Calculated properties

tetragonal Pd4YCa3 (P4/mmm) by r2SCAN meta-GGA → absorption cross section per particle volume (C_abs/V) for a small sphere immersed in water, 400 to 700 nm 38 μm²/μm³, absorption cross section per particle volume (C_abs/V) for a small sphere immersed in water, 700 to 1350 nm 4.0 μm²/μm³
orthorhombic AlCo2Y (Pmma) by r2SCAN meta-GGA → absorption cross section per particle volume (C_abs/V) for a small sphere immersed in water, 400 to 700 nm 14 μm²/μm³, absorption cross section per particle volume (C_abs/V) for a small sphere immersed in water, 700 to 1350 nm 5.4 μm²/μm³
CuSnP (P-6m2) by r2SCAN meta-GGA → absorption cross section per particle volume (C_abs/V) for a small sphere immersed in water, 400 to 700 nm 7.6 μm²/μm³, absorption cross section per particle volume (C_abs/V) for a small sphere immersed in water, 700 to 1350 nm 4.1 μm²/μm³
cubic GaPdMgSc (F-43m) by r2SCAN meta-GGA → absorption cross section per particle volume (C_abs/V) for a small sphere immersed in water, 400 to 700 nm 24 μm²/μm³, absorption cross section per particle volume (C_abs/V) for a small sphere immersed in water, 700 to 1350 nm 5.2 μm²/μm³
tetragonal SnGaAg (P4/nmm) by r2SCAN meta-GGA → absorption cross section per particle volume (C_abs/V) for a small sphere immersed in water, 400 to 700 nm 7.4 μm²/μm³, absorption cross section per particle volume (C_abs/V) for a small sphere immersed in water, 700 to 1350 nm 1.6 μm²/μm³
hexagonal Ta4SiC2P (P-6m2) by r2SCAN meta-GGA → absorption cross section per particle volume (C_abs/V) for a small sphere immersed in water, 400 to 700 nm 13 μm²/μm³, absorption cross section per particle volume (C_abs/V) for a small sphere immersed in water, 700 to 1350 nm 4.2 μm²/μm³
orthorhombic RuHoGe (Pnma) by r2SCAN meta-GGA → absorption cross section per particle volume (C_abs/V) for a small sphere immersed in water, 400 to 700 nm 14 μm²/μm³, absorption cross section per particle volume (C_abs/V) for a small sphere immersed in water, 700 to 1350 nm 5.4 μm²/μm³
hexagonal SnNbTiN (P-6m2) by r2SCAN meta-GGA → absorption cross section per particle volume (C_abs/V) for a small sphere immersed in water, 400 to 700 nm 16 μm²/μm³, absorption cross section per particle volume (C_abs/V) for a small sphere immersed in water, 700 to 1350 nm 5.0 μm²/μm³
trigonal Zn3Pd2Mg4 (P-3m1) by r2SCAN meta-GGA → absorption cross section per particle volume (C_abs/V) for a small sphere immersed in water, 400 to 700 nm 13 μm²/μm³, absorption cross section per particle volume (C_abs/V) for a small sphere immersed in water, 700 to 1350 nm 4.7 μm²/μm³
Y2HfTaN4 (P2/m) by r2SCAN meta-GGA → absorption cross section per particle volume (C_abs/V) for a small sphere immersed in water, 400 to 700 nm 52 μm²/μm³, absorption cross section per particle volume (C_abs/V) for a small sphere immersed in water, 700 to 1350 nm 2.9 μm²/μm³
orthorhombic CdAuYb (Pnma) by r2SCAN meta-GGA → absorption cross section per particle volume (C_abs/V) for a small sphere immersed in water, 400 to 700 nm 21 μm²/μm³, absorption cross section per particle volume (C_abs/V) for a small sphere immersed in water, 700 to 1350 nm 4.5 μm²/μm³
HfZnGa (P63/mmc) by r2SCAN meta-GGA → absorption cross section per particle volume (C_abs/V) for a small sphere immersed in water, 400 to 700 nm 12 μm²/μm³, absorption cross section per particle volume (C_abs/V) for a small sphere immersed in water, 700 to 1350 nm 4.9 μm²/μm³